ωB97X-D3(BJ) run on gaseous ZnEt(NEt2), name: (diethylamido)(ethyl)zinc finished: Hirshfeld atomic charge of Zn = 0.47 e, sum of Hirshfeld atomic charges over the CH2CH3 ligand = -0.22 e, total Hirshfeld charge of the N(C2H5)2 fragment = -0.25 e
ωB97X-D3(BJ) run on gaseous ZnEt(NiPr2)⁻, doublet, anion of: (diisopropylamido)(ethyl)zinc (remark: the ion is at best metastable) finished: Hirshfeld atomic charge of Zn = 0.07 e, sum of Hirshfeld atomic charges over the CH2CH3 ligand = -0.44 e, Hirshfeld charge on the diisopropylamido ligand = -0.63 e, Hirshfeld spin population ρ_spin(Zn) = 0.63, ethyl group Hirshfeld spin population = 0.15, Hirshfeld spin population on the diisopropylamido ligand = 0.22
ωB97X-D3(BJ) run on gaseous ZnMe, name: methylzinc finished: Hirshfeld atomic charge of Zn = 0.21 e, Hirshfeld charge of the methyl ligand = -0.21 e, Hirshfeld spin population ρ_spin(Zn) = 0.76, net Hirshfeld spin population (α − β) on Me = 0.24
ωB97X-D3(BJ) run on gaseous Zn(acac)⁺, singlet, cation of: (acetylacetonato)zinc finished: Hirshfeld atomic charge of Zn = 0.92 e, Hirshfeld charge on the 2,4-pentanedionato ligand = 0.08 e
ωB97X-D3(BJ) run on gaseous Zn(NHtBu), name: (tert-butylamido)zinc finished: Hirshfeld atomic charge of Zn = 0.26 e, Hirshfeld charge on the tert-butylamido ligand = -0.26 e, Hirshfeld spin population ρ_spin(Zn) = 0.82, Hirshfeld spin population on the tert-butylamido ligand = 0.18
ωB97X-D3(BJ) run on gaseous ZnCl(acac)⁺, doublet, cation of: (acetylacetonato)chlorozinc finished: Hirshfeld atomic charge of Zn = 0.62 e, Hirshfeld atomic charge of Cl = -0.24 e, Hirshfeld charge on the 2,4-pentanedionato ligand = 0.61 e, Hirshfeld spin population ρ_spin(Zn) = 0.01, Hirshfeld spin population ρ_spin(Cl) = 0.00, Hirshfeld spin population on the acetylacetonato ligand = 0.99
ωB97X-D3(BJ) run on gaseous ZnMe(nBu)⁺, doublet, cation of: butyl(methyl)zinc finished: Hirshfeld atomic charge of Zn = 0.58 e, Hirshfeld charge of the methyl ligand = -0.03 e, Hirshfeld charge on the butyl ligand = 0.45 e, Hirshfeld spin population ρ_spin(Zn) = 0.12, net Hirshfeld spin population (α − β) on Me = 0.15, Hirshfeld spin population on the butyl ligand = 0.73
ωB97X-D3(BJ) run on gaseous ZnMe(OAc)⁻, doublet, anion of: (acetato)(methyl)zinc (remark: the ion is at best metastable) finished: Hirshfeld atomic charge of Zn = 0.03 e, Hirshfeld charge of the methyl ligand = -0.41 e, Hirshfeld charge on the acetato ligand = -0.62 e, Hirshfeld spin population ρ_spin(Zn) = 0.76, net Hirshfeld spin population (α − β) on Me = 0.15, Hirshfeld spin population on the acetato ligand = 0.09